Simulation summary

r²SCAN+rVV10 gives single-layer NbOBr2 with the NbOI2-type structure (at +2% strain along the metal-oxygen chain axis with the other axis held, uniform polarization reversal at fixed lattice, s is the path length over all atoms) (remark: not checked against measurements) a metal off-centering along the M–O chain direction at s = 0.07 Å of 0.17 Å, a metal off-centering along the M–O chain direction at s = 0.13 Å of 0.14 Å, a metal off-centering along the M–O chain direction at s = 0.21 Å of 0.09 Å, a metal off-centering along the M–O chain direction at s = 0.3 Å of 0.02 Å and a metal off-centering along the M–O chain direction at s = 0.4 Å of 0.00 Å.